rearranged clean β-Si3N4(0001) + 9.3 Cl(ads) per nm², simulation cell with a 1.50 nm² cross-section parallel to the surface by r2SCAN+rVV10 (remark: a rebuilt layer, which a real surface needn't reach; from a provisional projection) → initial mean ICOHP of intact Si–N backbonds, surface Si later bonded to 1 added Cl -8.03 eV, bond-averaged ICOHP for intact back bonds from surface Si with 1 added Cl to neighboring N, after modification -7.80 eV